Calculated properties

When gaseous IrCp(SMe2)⁻ (doublet, anion of: (cyclopentadienyl)(dimethyl sulfide)iridium) is calculated with ωB97X-D3(BJ), the shortest Ir-C distance (center to ligand) is 2.244 Å, the longest Ir-C distance (center to ligand) is 2.298 Å, the Ir-S distance is 2.137 Å and the Cp-Ir-S angle is 161 degrees. We ran ωB97X-D3(BJ) on gaseous IrMe(CO)4⁺ (doublet, cation of: tetracarbonyl(methyl)iridium) and found that its shortest Ir-C distance (center to ligand) is 1.982 Å, its longest Ir-C distance (center to ligand) is 2.130 Å, its smallest C-Ir-C angle is 85 degrees and its largest C-Ir-C angle is 171 degrees. We ran PBE0-D3(BJ) on gaseous Ir(CO)3 and found that its shortest Ir-C distance (centre to ligand) is 1.842 Å, its longest Ir-C distance (centre to ligand) is 1.917 Å, its intrinsic atomic orbital charge on the central Ir is 0.28 e and its Bader charge on the central Ir is 0.41 e. When gaseous IrCp(CO)(CNMe)⁺ (doublet, cation of: carbonyl(cyclopentadienyl)(methyl isocyanide)iridium) is calculated with ωB97X-D3(BJ), the shortest Ir-C distance (center to ligand) is 1.911 Å, the longest Ir-C distance (center to ligand) is 2.249 Å, the C-Ir-C angle is 94 degrees, the smallest C-Ir-Cp angle is 131 degrees and the largest C-Ir-Cp angle is 132 degrees. We ran ωB97X-D3(BJ) on gaseous IrCp(NCMe)⁻ (doublet, anion of: (acetonitrile)(cyclopentadienyl)iridium) and found that its shortest Ir-C distance (center to ligand) is 2.251 Å, its longest Ir-C distance (center to ligand) is 2.271 Å, its Ir-N distance is 1.815 Å and its Cp-Ir-N angle is 178 degrees. When gaseous IrCp(C2Me2)(CO) (C2Me2: 2-butyne) is calculated with PBE0-D3(BJ), the shortest Ir-C distance (centre to ligand) is 1.809 Å, the longest Ir-C distance (centre to ligand) is 2.305 Å, the intrinsic atomic orbital charge on the central Ir is 0.75 e and the Bader charge on the central Ir is 0.57 e. When gaseous IrCp(NH3)⁻ (doublet, rearranged, anion of: ammine(cyclopentadienyl)iridium) is calculated with ωB97X-D3(BJ), the shortest Ir-C distance is 2.177 Å and the Ir-N distance is 2.114 Å. When gaseous IrCp(CNMe)⁺ (doublet, cation of: (cyclopentadienyl)(methyl isocyanide)iridium) is calculated with ωB97X-D3(BJ), the shortest Ir-C distance (center to ligand) is 1.969 Å, the longest Ir-C distance (center to ligand) is 2.237 Å and the C-Ir-Cp angle is 136 degrees. We ran ωB97X-D3(BJ) on gaseous Ir(MeCp)(C2H4)⁻ (doublet, anion of: (ethylene)(methylcyclopentadienyl)iridium) and found that its shortest Ir-C distance (center to ligand) is 2.071 Å, its longest Ir-C distance (center to ligand) is 2.273 Å and its C2H4-Ir-MeCp angle is 166 degrees. When gaseous Ir(MeCp)(C2H4)2⁺ (doublet, cation of: bis(ethylene)(methylcyclopentadienyl)iridium) is calculated with ωB97X-D3(BJ), the shortest Ir-C distance (center to ligand) is 2.168 Å, the longest Ir-C distance (center to ligand) is 2.237 Å, the C2H4-Ir-C2H4 angle is 94 degrees, the smallest C2H4-Ir-MeCp angle is 130 degrees and the largest C2H4-Ir-MeCp angle is 132 degrees. We ran ωB97X-D3(BJ) on gaseous Ir(CO)3(NO)⁻ (doublet, anion of: tricarbonyl(nitrosyl)iridium) and found that its shortest Ir-C distance (center to ligand) is 1.896 Å, its longest Ir-C distance (center to ligand) is 1.910 Å, its Ir-N distance is 1.975 Å, its smallest C-Ir-C angle is 100 degrees, its largest C-Ir-C angle is 127 degrees and its smallest C-Ir-N angle is 101 degrees. When gaseous Ir(allyl)(chd) (chd: 1,3-cyclohexadiene) is calculated with PBE0-D3(BJ), the shortest Ir-C distance (centre to ligand) is 2.102 Å, the longest Ir-C distance (centre to ligand) is 2.175 Å, the intrinsic atomic orbital charge on the central Ir is 0.55 e and the Bader charge on the central Ir is 0.43 e.